Compound	Method	Remark	E$_m$(S_Cu–V_Cu) along [1$\bar{1}$0] [eV]	E$_m$(S_Cu–V_Cu) along [11$\bar{2}$] [eV]	S interstitial/interstitialcy migration energy, [1$\bar{1}$0] direction [eV]	S interstitial/interstitialcy migration energy, [11$\bar{2}$] direction [eV]
sulfur diffusing along a symmetric Σ3 (111)[1$\bar{1}$0] tilt boundary in FCC copper	PBEsol	the same calculation in r2SCAN missed its lab check	0.75	0.75	0.43	0.43